Computed values

Calculations on RuOF₂ in C2/m with r2SCAN+rVV10 yield a ρ of 5.51 g/cm3, a decomposition energy (negative if stable) of 54 meV/atom, a crystal binding energy relative to isolated atoms of 4.46 eV/atom and a N(EF) of 0.18 per eV per atom.
With DFT-PBE, we obtain for ScTaIr₂ in P4₂/mmc a ρ of 15.31 g/cm3, a decomposition energy (negative if stable) of 93 meV/atom, a crystal binding energy relative to isolated atoms of 7.44 eV/atom and a N(EF) of 0.75 per eV per atom.
Calculations on Eu₂SiO₄ in C222₁ with DFT-r2SCAN yield a ρ of 6.47 g/cm3 and a crystal binding energy relative to isolated atoms of 6.09 eV/atom. As measured, Eu2SiO4 (monoclinic, P21/c) has a density of 6.67 g/cm³ (single crystal, 293 K).
With DFT-PBE, we obtain for Nb₄MoB₅ in Cmcm a ρ of 7.71 g/cm3, a decomposition energy (negative if stable) of 1 meV/atom, a crystal binding energy relative to isolated atoms of 7.30 eV/atom and a N(EF) of 0.31 per eV per atom.
With DFT-r2SCAN, we obtain for Rb₂LaNb₂O₇ in Cmcm a ρ of 5.54 g/cm3, a decomposition energy (negative if stable) of -30 meV/atom, a crystal binding energy relative to isolated atoms of 6.10 eV/atom and a N(EF) of 0.10 per eV per atom.
With DFT-r2SCAN, we obtain for RbFeBrCl₂ in Ibam a ρ of 3.75 g/cm3 and a crystal binding energy relative to isolated atoms of 3.34 eV/atom.
Calculations on KCuTe in P63/mmc with r2SCAN+rVV10 yield a ρ of 4.56 g/cm3, a decomposition energy (negative if stable) of -4 meV/atom and a crystal binding energy relative to isolated atoms of 3.21 eV/atom.
With DFT-PBE, we obtain for TaRe₂P₂ in P6₃/mmc a ρ of 13.79 g/cm3, a decomposition energy (negative if stable) of 135 meV/atom, a crystal binding energy relative to isolated atoms of 6.58 eV/atom and a N(EF) of 0.32 per eV per atom.